DFT results

[binary-encounter-Bethe (BEB) theory on Hartree-Fock orbitals with an ωB97M-V threshold] gaseous SnH(CF3), name: hydrido(trifluoromethyl)tin (remark: not checked against measurements): electron-impact TICS at 70 eV = 8.11 Å², electron-impact TICS at 100 eV = 8.20 Å², electron-impact TICS at 200 eV = 6.97 Å², electron-impact TICS at 500 eV = 4.37 Å², electron-impact TICS at 1000 eV = 2.73 Å²
[r2SCAN] nickel monosilicide (Pnma), free-standing 0.64 nm diameter [100] nanowire, 14-atom Ni7Si7 repeat unit, axial transport at 300 K (remark: not checked against measurements; partly reconstructed from the ideal cut; magnetic here, unlike the bulk, perhaps spuriously; functionals differ widely on its moments; another spin state competes): Sharvin conductance = 1.30 G₀, ballistic conductance per unit cross-sectional area = 0.310 ×10¹⁵ S/m², per-area ballistic conductance ratio (G/A)/(G/A)_bulk = 0.478, σ/σ_bulk (same constant τ) = 0.188, majority-spin fraction of the ballistic conductance = 43 %
[PBEsol on rescaled r2SCAN geometries] OsAl (Pm-3m), B trapped at a vacancy of Al, B coordinated by 8 Os and 6 Al, vacancy formation energy included, B referenced to α-rhombohedral boron and removed Al to elemental Al (remark: not checked against measurements): solution energy without ZPE correction = 1.88 eV
[r2SCAN] O vacancy occupied by a single H atom in amorphous In-Ga-Zn-O (In:Ga:Zn = 2:1:2), defect charge -1, Zn–H bond of 1.54 Å, H to nearest O 2.96 Å (remark: a learned potential made the glass; this method's wavenumbers just missed their lab check): highest H vibrational frequency in the harmonic approximation = 1822 cm-1, Bader charge of the hydrogen atom = -0.35 e